Simulation summary

[HSE06] monoclinic hafnium(IV) oxide (space group P21/c, monoclinic), Ti at the Hf position (TiHf), charge -1, spin 1/2, about C1 symmetry, nucleus: Hf with 7 O at 2.07 to 2.26 Å, 3.42 Å from the atom with the most spin (remark: hardly checked against measurements for such a metal; the isotropic part lacks core polarization): smallest-magnitude principal value of the ¹⁷⁷Hf hyperfine tensor = 4.38 MHz, ¹⁷⁷Hf principal hyperfine coupling constant (middle by magnitude) = 4.71 MHz, largest-magnitude principal value of the ¹⁷⁷Hf hyperfine tensor = 4.84 MHz
[HSE06] ordered Hf0.5Zr0.5O2 (space group Pc, monoclinic), Hf monovacancy (VHf), polar orthorhombic phase, Hf and Zr in alternate (001) planes, charge -3, spin 1/2, about C1 symmetry, nucleus: Hf with 7 O at 2.02 to 2.24 Å, 2.11 Å from the atom with the most spin (remark: this charge is never the stable one; the isotropic part lacks core polarization): smallest-magnitude principal value of the ¹⁷⁷Hf hyperfine tensor = -19.0 MHz, ¹⁷⁷Hf principal hyperfine coupling constant (middle by magnitude) = -21.7 MHz, largest-magnitude principal value of the ¹⁷⁷Hf hyperfine tensor = -22.5 MHz